DFT results

PBEsol on HSE06 geometries predicts that Cd incorporated on the Sn sublattice in rutile O2Sn in P4_2/mnm (charge +1, spin 3/2, about C1 symmetry, nucleus: Sn with 6 O at 2.06 to 2.07 Å, 3.92 Å from the atom with the most spin, mean of 2 alike) (remark: another electronic state than HSE06's; the isotropic part lacks core polarization) has an isotropic ¹¹⁹Sn hyperfine coupling a of 32.8 MHz and an axial ¹¹⁹Sn hyperfine coupling b (A∥ = a + 2b) of -1.08 MHz.